Task: estimate the r2SCAN+rVV10 result for vanadium on the Mg site in MgZnSe₂ [P-4m2] (ordered alloy).
Answer: Bader charge of the V atom (defect charge +2) 1.49 e, Bader charge of the V atom (defect charge +1) 1.43 e and Bader charge of the V atom (defect charge 0) 1.24 e